Calculated properties

Compound, Space group, Case, Functional, Remark, Magnetic moment [μB per atom], measured
tetragonal CuC₄N₆, P4₂/mnm, constrained to the MnC₄N₆ lattice, PBEsol, -, 0.1, -
hexagonal Co₃Ir, P-6m2, -, PBEsol, not the ground state, 1.2, -
orthorhombic V₂MgO₅, Cmcm, at a pressure of 12 GPa, r2SCAN, -, 0.2, -
hexagonal In₃PtPd₂Ti₃, P-62m, -, HSE06, -, 0.3, -
cubic Co₂NbGe, Fm-3m, -, HSE06, -, 0.7, -
cubic ZnFeSr₂O₆, Fm-3m, at a pressure of 6 GPa, r2SCAN, -, 0.4, -
hexagonal CoO, P6₃mc, -, r²SCAN+SOC, not the ground state, 1.5, -
CoNi, Pmma, at 20 GPa, LDA, -, 1.1, "CoNi (Fm-3m) at ambient pressure: saturation moment per atom 1.2 μB (extrapolated to 0 K and infinite field, magnetic induction)"
BaSrLuFeO6, F-43m, -, WC, -, 0.3, -
trigonal InAu₂PdCo, P3m1, +2% uniaxial strain parallel to [0001], r2SCAN, -, 0.0, -
orthorhombic AgNpCsS₃, Cmcm, "(001) biaxial strain, ε = +2.4%", HSE06, -, 0.5, -
rhombohedral CuMg₃O₄, R-3m, -, PBEsol, -, 0.1, -
tetragonal Al₃Mn, P4₂/mnm, "(001) biaxial strain, ε = -0.8%", r2SCAN, -, 0.2, -
FeGe2, I4/mcm, +4.5% shear strain between [110] and [001], BEEF-vdW, -, 0.4, -
VMn3Se6, R-3, -, r2SCAN, -, 1.4, -
cubic Co₃Si, Fm-3m, constrained to the Ru₃Si lattice, TASK, -, 1.4, -